Calculations on Tm(0001) grown on CdTe(110) with r²SCAN+rVV10 (remark: this method failed a lab check: work of separation) yield a work of separation of 1.86 J m-2.
Calculations on α-Ga2O3(11-20) covered by PdZn with r²SCAN with HSE06 band edges (remark: this method failed its lab check) yield an n-type SBH of 1.55 eV and a p-type SBH of 3.08 eV.
Calculations on SiGe(110) covered by TaPd3 with r²SCAN with HSE06 band edges (remark: this method failed its lab check) yield an n-type SBH of 0.78 eV and a p-type SBH of 0.25 eV.
With a dielectric-dependent hybrid + spin-orbit coupling, we obtain for β-In0.25Ga1.75O3/β-Ga2O3 on β-Ga2O3(−201) (remark: this method failed a lab check: barrier for holes) a hole barrier from β-In0.25Ga1.75O3 into β-Ga2O3 of 0.145 eV.